## strontium lanthanum gallium oxide SrLaGa3O7 [Cmm2, orthorhombic]
r2SCAN results
44 component of the elastic stiffness tensor in Voigt notation: 35.5 GPa
55 component of the elastic stiffness tensor in Voigt notation: 40.1 GPa
66 component of the elastic stiffness tensor in Voigt notation: 45.3 GPa

## SrFe(TeO3)2 [C2/c, monoclinic]
r2SCAN+U results
O 2p electron count per atom (filled states): 5.1
occupied O 2p band center relative to the valence band maximum: -3.71 eV

## strontium gallium phosphide Sr5Ga2P6 [Pbam, orthorhombic]
r2SCAN+rVV10 results
enthalpy of formation: -1.1 eV/atom

## MgMnSnS4 [Imma]
r2SCAN results
magnitude of ms(Mn) with SOC: 4.33 μ_B

## Fe-Au-Al compound Fe4AuAl5 [P4/mmm, tetragonal]
r2SCAN results
G-modulus: 80.1 GPa
Young's modulus (Y): 198 GPa
Poisson's ratio (μ): 0.23
volumetric mass density: 7.10 g/cm3
bulk modulus B: 123 GPa
A^U: 0.78

## NiSb3(PO4)6 [R3]
r2SCAN+U shifted to the HSE06 gap results
static refractive index n(0): 1.70
clamped-ion dielectric permittivity ε(∞): 2.89
refractive index at 589 nm: 1.77
long-wavelength birefringence: 0.019
589 nm birefringence: 0.039
direct-transition absorption onset at α = 1 × 10⁴ cm⁻¹: 2.51 eV

## rubidium magnesium plutonium chloride RbMgPuCl6 [P-31c, trigonal]
r2SCAN+U results
occupied Cl 3p band center relative to the valence band maximum: -2.76 eV

## Sr2Ti6O11N2 [Cm]
r2SCAN results
me* along b: 1.4 mₑ
electron effective mass along a direction 2° from [001]: 35 mₑ

## lithium manganese bromide Li2MnBr4 [Cmmm, orthorhombic]
r2SCAN+U results
effective mass of holes in the c direction: 0.65 mₑ
hole effective mass along a: 4.6 mₑ

## C13H14MnNO3 [C2, monoclinic]
r2SCAN+rVV10 results
conduction-band effective mass: 6.90 mₑ

## magnesium manganese vanadium oxide Mg6MnVO8 [P4/mmm, tetragonal]
r2SCAN+U results
Mn 3d electron count per atom (filled states): 5.2
occupied Mn 3d band center relative to the valence band maximum: -3.50 eV
V 3d electron count per atom (filled states): 3.6
occupied V 3d band center relative to the valence band maximum: -1.32 eV
O 2p electron count per atom (filled states): 5.4
occupied O 2p band center relative to the valence band maximum: -5.10 eV

## cadmium indium chloride CdIn6Cl8 [R-3, rhombohedral]
r2SCAN+rVV10 results
mean atomic volume: 30 Å3/atom

## bismuth indium telluride BiIn2Te3 [Immm, orthorhombic]
r2SCAN+rVV10 results
average Bader volume of Bi: 28.0 Å^3
average Bader volume of In: 24.4 Å^3
average Bader volume of Te: 37.3 Å^3

## CsGaHP3O10 [P2/c, monoclinic]
HSE06 results
calculated lowest direct bandgap: 7.01 eV
calculated Eg (with SOC): 7.01 eV

## Mg2TiO4 [Pbam]
r2SCAN with spin–orbit coupling results
r2SCAN gap with SOC: 3.02 eV

## calcium palladium phosphide Ca2Pd3P3 [Immm, orthorhombic]
r2SCAN results
mean ε2 over 800–2500 nm (interband only, no Drude term): 22